Computed values

Task: estimate the revTPSS result for Mg14YSn (P-6m2, no. 187).
Answer: density of states within about 0.4 eV of the Fermi energy 0.518 states/eV per atom

Q: What does PBEsol+DMFT give for a (0001) surface slab of Li2NiO2 (around 10 angstroms thick, outermost lithium swapped out for sodium)?
A: The maximum PM-phase persistent d-shell moment is 1.861 Bohr magnetons and the largest instantaneous d-shell moment m_inst is 1.897 Bohr magnetons.

Q: What does GGA-PBEsol give for a neutral aluminum-site vacancy in MnAuCuAl (F-43m, no. 216) (calculated in a cell of 32 atoms)?
A: The density of states within about 0.4 eV of the Fermi energy is 0.409 states/eV per atom, the spin polarisation in the vicinity of the Fermi level is -22.58 %, the total magnetic moment per cell is 29.58 Bohr magnetons and the largest local spin magnetic moment μ_spin is 3.708 Bohr magnetons.

Q: What does HISS give for Pt substituting for Cu (site 1 of 3) in PdCu5 (Cmmm) (1 in 30)?
A: The density of states within about 0.4 eV of the Fermi energy is 0.210 states/eV per atom.